gas-phase reaction of Ru(CH<sub>2</sub>CHCH<sub>2</sub>)<sub>2</sub> with HI giving the oxidative-addition product RuH(CH<sub>2</sub>CHCH<sub>2</sub>)<sub>2</sub>I
functional: ωB97X-D3(BJ)
Ru partial charge in the first reactant (Hirshfeld scheme): 0.36 e
r(I-H) for the reacting bond of reactant 2: 1.61 angstrom
MBO of the reacting I–H bond in reactant 2: 0.99
I Hirshfeld charge (reactant 2): -0.06 e